Simulation summary

At the r2SCAN level, CsRbPtBi2 in Cmcm shows a cell volume per atom of 40 Å³ per atom.

According to HSE06, GaMgNO in Pca2_1, No. 29 has a cell volume per atom of 12 Å³ per atom.

At the r2SCAN+D3(BJ) level, MoSeTe in P6_3mc, No. 186 shows a cell volume per atom of 23 Å³ per atom.

According to r2SCAN, PdRuGeSi in Pmn2_1, No. 31 has a cell volume per atom of 15 Å³ per atom.

At the HSE06 level, RhNbP in Pnma, No. 62 shows a cell volume per atom of 14 Å³ per atom.

According to r2SCAN+rVV10, NbTiZrScC4 in Imma, No. 74 has a cell volume per atom of 12 Å³ per atom.

At the PBEsol level, Hg2SeTe in Pmn2_1, No. 31 shows a cell volume per atom of 32 Å³ per atom.

At the HSE06 level, Cu2AlInO4 in P2/m shows a cell volume per atom of 12 Å³ per atom.